DFT results

tetragonal ZrNiTl₂Te₄ in I4̄2m was studied in LDA (remark: doubtful: it includes the strain energy of another functional's geometry), where its ΔHf equals -0.24 eV atom⁻¹.
Within WC, cubic dibismuth tetroxide (remark: doubtful: it includes the strain energy of another functional's geometry) is found to have a ΔHf of -0.94 eV atom⁻¹.
BiMn2SbO6 in Cmcm was studied in PBE+U, where its ΔHf equals -1.80 eV atom⁻¹.
Within r2SCAN+rVV10, SiSn in Amm2 (remark: doubtful: it includes the strain energy of another functional's geometry) is found to have a ΔHf of 0.41 eV atom⁻¹.
Within PBEsol, tetragonal ordered Mg₀.₅Zn₀.₅SiSb₂ in I4̄ is found to have a ΔHf of 0.04 eV atom⁻¹.
Within PBEsol, monoclinic copper indium selenide (CuInSe₂) in C2/m (remark: doubtful: it includes the strain energy of another functional's geometry) is found to have a ΔHf of -0.28 eV atom⁻¹. Experimentally, CuInSe2 (I-42d) has a formation enthalpy of -200 kJ/mol, or -0.52 eV/atom.
Within PW91, orthorhombic hafnium germanate (HfGeO₄) in Cmmm is found to have a ΔHf of -2.50 eV atom⁻¹.
cubic NiMn₃ in Pm3̄m was studied in PBE (remark: not the ground state), where its ΔHf equals 0.03 eV atom⁻¹.
orthorhombic ZnPb₅S₄Se₂ in Amm2 was studied in rev-vdW-DF2, where its ΔHf equals -0.49 eV atom⁻¹.
trigonal SnC₅ in P3m1 was studied in rSCAN (remark: doubtful: it includes the strain energy of another functional's geometry), where its ΔHf equals 1.19 eV atom⁻¹.
monoclinic Cu₂ZnCa₃O₆ in P2/m was studied in r²SCAN, where its ΔHf equals -2.07 eV atom⁻¹.
tetragonal PbSnGe₂ in P4̄m2 was studied in PET-OMat-S (machine-learned potential), where its ΔHf equals 0.15 eV atom⁻¹.
Within r²SCAN, tetragonal CaSrAsBr in P4/mmm is found to have a ΔHf of -1.77 eV atom⁻¹.
Within MACE-MPA-0 (machine-learned potential), rock-salt hafnium(IV) carbide is found to have a ΔHf of -1.03 eV atom⁻¹. In the lab, it shows a formation enthalpy of -55 kcal/mol (cubic face-centered).
tetragonal thallium(I) tetrachloroaluminate (TlAlCl₄) in I4/mcm was studied in PBEsol, where its ΔHf equals -1.42 eV atom⁻¹.
hexagonal PbPtMg₂ in P6₃/mmc was studied in PBEsol, where its ΔHf equals -0.39 eV atom⁻¹.
tetragonal Al₂NiRu in P4/mmm was studied in PBEsol (remark: doubtful: it includes the strain energy of another functional's geometry), where its ΔHf equals -0.68 eV atom⁻¹.
Pb2AlTaO6 in P4/mmm was studied in PBEsol, where its ΔHf equals -2.37 eV atom⁻¹.
Within r²SCAN, cubic Ga₄N₃P in P4̄3m is found to have a ΔHf of -0.39 eV atom⁻¹.
Sc2GaAl2Sb5 in Cm (Cm order with 50% unlike pairs) was studied in PBEsol, where its ΔHf equals -0.19 eV atom⁻¹.
Within rSCAN, monoclinic W₃GeSi₅ in Cm (remark: doubtful: it includes the strain energy of another functional's geometry) is found to have a ΔHf of -0.21 eV atom⁻¹.
Within SevenNet-0 (machine-learned potential), monoclinic ordered Zr₀.₂₅Ti₀.₇₅O₂ in P2/m is found to have a ΔHf of -3.10 eV atom⁻¹.
trigonal ZnGe₂SnO₅ in P3m1 was studied in LDA (remark: doubtful: it includes the strain energy of another functional's geometry), where its ΔHf equals -1.34 eV atom⁻¹.
Ca2SeSO2 in R3m was studied in PBEsol, where its ΔHf equals -1.73 eV atom⁻¹.